First-principles data

eighth intermediate in the aqueous cleavage of the Si-N bond of Si(NH2)2(OH)-N(SiH3)2 (a cluster model of silicon nitride) by water (helped by H3PO4), 3 further explicit waters, etchant at 1 mol/L, associative path; at this point: adduct by ωB97M-V/SMD//B3LYP-D4 → Si–N(leaving group) Wiberg bond index 0.42, intrinsic atomic orbital (IAO) charge on the Si center 1.75 e, leaving N atom charge (IAO) -1.09 e
Sr(OH)2(g) dissociating to Sr(OH)(g) and OH(g) by CCSD(T)//ωB97X-D3(BJ) (remark: not checked against measurements) → bond cleavage energy at 0 K 4.47 eV
hydroxylated monoclinic HfO2(-111) surface with terminal and bridging OH densities of 2.3 and 2.3 nm⁻², respectively, reaction O-Hf(NMe2)3* + O → O-Hf(NMe2)2(NMeCH2)* + OH (hydrogen abstraction by a radical; following O-H* + Hf(NMe2)4 → O-Hf(NMe2)3* + HNMe2; the grafted Hf is bonded to two O of the surface), 1.31 nm² cell by ωB97M-V//r2SCAN+rVV10 (remark: not checked against measurements) → ΔE_rxn from the separated reactants to the separated products -0.54 eV, energy change from the separated reactants to the separated products, at the energetically preferred site found -0.68 eV
silicon (Si), Cu substitutional, charge +1, spin 1, about C3v symmetry, nucleus: Si with 4 Si at 2.35 to 2.38 Å, 5.87 Å from the atom with the most spin, mean of 3 alike by HSE06 (remark: the ground state is unsure) → site spin magnetisation (Voronoi-cell integration) 0.023 electrons, site-projected net spin of s character (PAW sphere) 0.001 electrons, Np↑ − Np↓ in the atom's PAW sphere 0.010 electrons
clean Ru(0001) surface, reaction RuO4 → RuO3* + O* at a full inhibitor layer of ethanethiol (bound by EtSH → C2H5S* + ½ H2; 6.3 per nm²), less one molecule per cell,, 1.57 nm² cell, gas at 10 Pa by transition-state theory on r2SCAN+rVV10 (remark: not checked against measurements; an unconfirmed saddle; the inhibitors move aside, over an unknown barrier; with estimated vibrations) → common logarithm of the net per-site reaction rate in s⁻¹ at 150 °C, competition from other reactions ignored 4.3, common logarithm of the net per-site reaction rate in s⁻¹ at 250 °C, competition from other reactions ignored 4.3, common logarithm of the net per-site reaction rate in s⁻¹ at 350 °C, competition from other reactions ignored 4.2
BHF adsorbed on Rh(111) by optB88-vdW//rev-vdW-DF2 (remark: the same calculation in rev-vdW-DF2 missed its lab check; some starts fell apart, so it may be short-lived) → formation energy referenced to gas-phase BH3, HF and H2 -2.23 eV
4H-silicon carbide [No. 186], B substituting for C, 4H polytype, quasi-cubic (k) C site, charge -1, no free-carrier scattering, 1e20 defects/cm³, averaged over directions by r2SCAN + T-matrix and Boltzmann transport (remark: this method missed its lab check on dopants that give free carriers; the change in the bonds probably reaches beyond the atoms calculated) → lattice thermal conductivity κL at 300 K in the mass-only approximation for defect scattering 428 W m-1 K-1
reaction SnF(OH)(g) + e⁻ → Sn(OH)⁺(g) + F⁻(g) + e⁻ by ωB97M-V//ωB97X-D3(BJ) (remark: not checked against measurements) → thermodynamic threshold (T = 0 K) 8.66 eV
Al5Mo [No. 167], hop of a host Al atom into an adjacent Al vacancy, 2.83 Å jump with fractional vector -0.33, -0.67, 0, from the 12c Al site to an equivalent one by r²SCAN (remark: not checked against measurements) → energy barrier Eb 0.53 eV
ditantalum silicide (Ta2Si) [No. 140], r2SCAN structure by r2SCAN + spin-orbit coupling + Boltzmann transport with a constant mean free path (remark: the same calculation in r2SCAN missed its lab check) → ordinary low-field Hall coefficient RH for B ∥ a at 295 K (negative for electrons) -3.85 ×10⁻¹⁰ m³/C, low-field ordinary Hall coefficient RH at 295 K for B ∥ c -14.3 ×10⁻¹⁰ m³/C, ordinary Hall coefficient R0 in the weak-field limit at 295 K, averaged over directions (negative for electron-like carriers) -7.35 ×10⁻¹⁰ m³/C
cyclo[CH2CH2CH2CH2CHCH] on Ru/Si-terminated RuSi(110) in the CsCl structure type by r2SCAN+rVV10//rev-vdW-DF2 (remark: the same calculation in rev-vdW-DF2 missed its lab check on binding energies) → harmonic free energy of adsorption at 10 Pa and 200 °C 0.26 eV, harmonic free energy of adsorption at 10 Pa and 300 °C 0.52 eV, harmonic free energy of adsorption at 10 Pa and 400 °C 0.78 eV
a-GaZnO (Ga:Zn = 1:2), O vacancy holding one H (charge 0; as H on metal; the missing O was bonded to 4 Zn; nearest metals Zn at 1.7 Å, Zn at 2.0 Å, Zn at 2.3 Å, Zn at 2.7 Å and Zn at 3.2 Å) by HSE06 on r2SCAN geometries (remark: not checked against measurements; a learned potential made the glass; it may ionize in a larger cell; this form is never the stable one in HSE06) → standard deviation of the full EPR spectrum due to In, Ga and H hyperfine splittings 114.9 mT, standard deviation of the full EPR spectrum due to In, Ga and H hyperfine splittings excluding the largest-contributing nucleus 1.0 mT, normalized participation ratio of the spin density (~160-atom cell) 0.029